Calculated properties

Cr2MnSb3 [P-3m1]
functional: DFT (PBE)
remark: doubtful: it includes the strain energy of another functional's geometry
formation energy: 0.1 eV per atom

Cu$_2$HgBr$_4$ [I-42m]
functional: rSCAN
remark: doubtful: it includes the strain energy of another functional's geometry
formation energy: -0.6 eV per atom

ordered InTa$_{0.5}$Nb$_{0.5}$P$_2$I$_2$, 2D sheet
functional: DFT-LDA
remark: doubtful: it includes the strain energy of another functional's geometry
formation energy: -0.2 eV per atom

Al2B3N4Sb [Cm]
functional: PET-OMAD-S (machine-learned potential)
formation energy: -0.6 eV per atom

RuNi$_2$AgAl$_4$ [P4/mmm]
functional: PW91
remark: doubtful: it includes the strain energy of another functional's geometry
formation energy: -0.4 eV per atom

Hf3Cr2Al3 [P63/mcm]
functional: DFT (PBEsol)
formation energy: -0.2 eV per atom

LuAl$_3$O$_6$ [R3]
functional: PBE+D3
remark: doubtful: it includes the strain energy of another functional's geometry
formation energy: -3.1 eV per atom

Cu$_2$PbGeO$_4$ [P-3m1]
functional: DFT (PBE)
formation energy: -0.7 eV per atom